Calculated properties

According to HSE06, the O-Al pair (O_{i}–Al_{Zn}) in InGaZnO4 (P2/m) (with its cations ordered, in its lowest form at each charge) (remark: not checked against measurements) has a (-/+) charge transition level above the VBM of 2.01 eV, a pressure coefficient of ε(+1/-1) − E_V of -14 meV/GPa and a d[E_C − ε(+1/-1)]/dP of 37 meV/GPa. According to rev-vdW-DF2, H-adatom-decorated Ti_Mo in isolated 1L 2H-MoSe2 (remark: depends on the cell's size; the same atoms are lower as another defect; such values missed their lab check) has a (0/+) charge transition level above the VBM of -0.20 eV, a donor ionization energy (0/+) of 1.69 eV and a (+1/0) transition level referenced to vacuum of -5.73 eV. According to G0W0 from r2SCAN + r2SCAN relaxation energies, an interstitial Ru atom (Ru_{i}) in ferroelectric orthorhombic ZrO2 (remark: a lower state may be missing; less sure for a partly filled d or f shell; the host's gap may be too narrow; not converged with the cell's size; not checked against measurements) has a (2+/3+) charge transition level above the VBM of 1.85 eV, a (0/2+) charge transition level above the VBM of 3.46 eV and a (2-/0) charge transition level above the VBM of 4.56 eV. At the r2SCAN+rVV10 + spin-orbit coupling level, Bi_S in free-standing monolayer 2H-WS2 (remark: such values missed their lab check) shows a (0/+) charge transition level above the VBM of -0.19 eV, a donor ionization energy (0/+) of 1.91 eV, a (+1/0) transition level referenced to vacuum of -5.92 eV, an acceptor ionization energy (-/0) of 0.79 eV, a (-/0) charge transition level below the CBM of 0.92 eV and a (0/-1) transition level referenced to vacuum of -4.93 eV. At the HSE06 level, As on Y's site in YAl3N4 (Cm) (an ordered alloy) (remark: the host's gap may be too narrow) shows a (0/2+) charge transition level above the VBM of 2.78 eV and a (0/2+) charge transition level below the CBM of 0.96 eV. According to r2SCAN, a missing Zr atom (VZr) in ordered Hf0.5Zr0.5O2 (Pc) (an ordered alloy, in its lowest form at each charge) (remark: not checked against measurements) has a (4-/2-) charge transition level above the VBM of 1.09 eV, a pressure coefficient of ε(-2/-4) − E_V of 14 meV/GPa and a d[E_C − ε(-2/-4)]/dP of -1 meV/GPa. At the HISS level, the H-C pair (H_{i}–C_{Ge}) in diamond-cubic Ge (Fd-3m) (net spin 1 μB at charge 0 and 0 μB at charge -1, in a metastable form at charge 0) (remark: it has rearranged away from the named sites; this method missed its lab check) shows an acceptor ionization energy (-/0) of 0.34 eV and a (-/0) charge transition level below the CBM of 0.73 eV. According to HISS, the vacancy-Be pair (VAl–BeAl) in wurtzite AlN (net spin 1 μB at charge -1 and 0 μB at charge -2) (remark: the spin is unsure; may be a broken-symmetry spin state; the pair isn't bound at some charges; this method missed its lab check) has a (2-/-) charge transition level above the VBM of 2.74 eV and a (2-/-) charge transition level below the CBM of 3.88 eV. According to HSE06, B incorporated on the F sublattice (BF) in trigonal YOF (remark: a charge may not be stable; the host's gap may be too narrow) has a (+/2+) charge transition level above the VBM of 4.57 eV, a (+/2+) charge transition level below the CBM of 2.06 eV, a (0/+) charge transition level above the VBM of 4.81 eV and a donor ionization energy (0/+) of 1.82 eV. At the rev-vdW-DF2 level, an adatom of Se on the Se face on free-standing monolayer MoSSe (Janus 2H) (remark: such values missed their lab check) shows an acceptor ionization energy (-/0) of 1.80 eV, a (-/0) charge transition level below the CBM of -0.19 eV and a (0/-1) transition level referenced to vacuum of -4.06 eV. At the HSE06 level, Cr on Zn's site in zinc-blende ZnSe (F-43m) (remark: less sure for a partly filled d or f shell; the host's gap may be too narrow; this method missed its lab check) shows a (0/+) charge transition level above the VBM of 0.49 eV, a donor ionization energy (0/+) of 1.93 eV, an acceptor ionization energy (-/0) of 2.14 eV and a (-/0) charge transition level below the CBM of 0.28 eV. When ZnSe (F-43m) is measured, the defect level above the valence band is 0.44 eV (for Cr, single donor (0/+)), the defect level above the valence band is 0.46 eV (for Cr, donor (0/+), substitutional on cation site) and the defect level above the valence band is 2.26 eV (for Cr, acceptor (-/0), substitutional on cation site). According to r2SCAN with HSE06 band edges, an interstitial Au atom (Au_{i}) in α-Si3N4 (remark: a lower state may be missing; spin-orbit coupling matters here, and is left out; less sure for a partly filled d or f shell; a charge may not be stable; an unsure finite-size correction; the carriers may be the host's own; the host's gap may be too narrow) has a (5-/3-) charge transition level above the VBM of 6.02 eV and a (5-/3-) charge transition level below the CBM of 0.11 eV.